## W2VTi (013) surface in Immm, No. 71
DFT (r2SCAN) results
surface energy: 2.97 J/m²

## DyGaO3 (dysprosium orthogallate) in Pnma, No. 62
r2SCAN+rVV10 results
density: 8.54 g/cm³
energy above competing phases: 11 meV/atom

## mu-Fe6Ta7
r2SCAN, for the best-conducting or the mean polarisation results
remark: above a zero of ε1 at 0.21 eV that is too damped to count
energy of the lowest plasmon for the best-conducting or the mean polarisation: 21.23 eV

## Ca2Ge3O8 in C2/m, No. 12
r2SCANh results
volume: 11.5 Å³ per atom

## Be4NiLi in F-43m, No. 216
DFT (r2SCAN) results
formation energy: -0.12 eV per atom

## ordered TiSe1.5S1.5 in Pm, No. 6
r2SCAN+rVV10 results
magnetic moment: 0.00 μB per atom

## MgP2 in Pna21
evGW0 results
calculated band gap: 2.43 eV

## ZnZr2N in P6_3/mmc, No. 194
DFT (r2SCAN) results
width of the hyperbolic range of photon energy: 0.02 eV
chroma C*: 4
lightness L*: 75.4
redness a*: 3
yellowness b*: -3
least plasma energy over polarisations: 2.80 eV

## BaTaO3 in Pm-3m
r2SCAN, from the Fermi surface results
mean plasma frequency: 4.89 eV

## Ir2Hf3Y in Pmc2_1, No. 26
DFT (r2SCAN) results
shear modulus: 42 GPa
Young's modulus: 113 GPa

## PdSe2O5 in C2/c
HSE06+D3 results
calculated band gap: 3.00 eV

## TbHTe in P-6m2
DFT (r2SCAN) results
formation energy: -1.37 eV per atom

## InSbSe in Pnma, temperature: 600, bands: hse06, carriers: holes, doping: 19
r2SCAN's bands fitted to HSE06's (with spin-orbit coupling) results
band gap of the bands used, in HSE06 with spin-orbit coupling: 1.39 eV

## GaZn2NaSe4 in I-42m, No. 121
DFT (r2SCAN) results
magnetic moment: 0.00 μB per atom

## HfB12 (hafnium dodecaboride) in Fm-3m, No. 225
the bands' velocities (r2SCAN, with PBEsol's spin-orbit correction) results
plasma energy in r2SCAN, with any correction for spin-orbit coupling: 6.73 eV

## Nb5Ge3B (21-30) surface in P6_3/mcm, No. 193
DFT (r2SCAN) results
work function: 4.50 eV

## tolovkite (IrSbS) in P213
r2SCAN+D4 results
density: 10.37 g/cm³
energy above competing phases: -119 meV/atom
observed: density = 10.5 g/cm³ (tolovkite, calculated from X-ray cell)

## Ni2N in P4/mmm
r2SCAN, harmonic results
lowest optical phonon at Γ (negative if imaginary) by r2SCAN: 211 cm⁻¹
highest phonon at Γ without the LO shift by r2SCAN: 730 cm⁻¹
lowest phonon among the waves that double the cell (negative if imaginary) by r2SCAN: 74 cm⁻¹
most imaginary phonon (negative, or 0 if there is none) by r2SCAN: 0 cm⁻¹
top of the phonon spectrum by r2SCAN: 762 cm⁻¹
mean phonon frequency by r2SCAN: 301 cm⁻¹

## bismuthinite (bismuth sulfide)
a photodiode's simulation (drift-diffusion, with HSE06's gap and carriers and r2SCAN+rVV10's spectrum) results
remark: for evenly absorbed light, since the calculation absorbs none
photodiode bandwidth: 0.92 GHz
saturation current density: 899.7 A/cm²

## CuAu-I Ga0.5Al0.5As
r2SCAN with independent particles and HSE06's gap, where absorption reaches 1 per μm results
remark: by direct transitions alone, 0.11 eV above the indirect gap
photon energy at which absorption reaches 1 per μm: 1.96 eV

## Cs2SiSe3 in C2/m, No. 12
Boltzmann equation in r2SCAN+rVV10 results
share of the lattice thermal conductivity that is tunnelling between modes at 300 K by the Boltzmann equation in r2SCAN: 24.74 %
ratio of the best direction's lattice thermal conductivity to the worst's at 300 K by the Boltzmann equation in r2SCAN: 2.20
lattice thermal conductivity in its worst direction at 300 K by the Boltzmann equation in r2SCAN: 0.30 W/(m K)
mean width of the phonons, as a share of their frequency, at 300 K by the Boltzmann equation in r2SCAN: 6.30 %
mean lattice thermal conductivity at 300 K by the Boltzmann equation in r2SCAN: 0.46 W/(m K)

## BiO2 (bismuth dioxide) in C2/c, No. 15
hybrid DFT (HSE06) results
calculated band gap: 2.35 eV
observed: optical gap = 2.0 eV (monoclinic, powder, UV-Vis diffuse reflectance)

## Pr5Si4 in P4_12_12, No. 92
DFT (PBEsol) results
remark: 4f moments left out
magnetic moment: 0.00 μB per atom

## Ruddlesden–Popper Sn2Ba3O7
DFT (r2SCAN) results
shear modulus: 69 GPa
Young's modulus: 174 GPa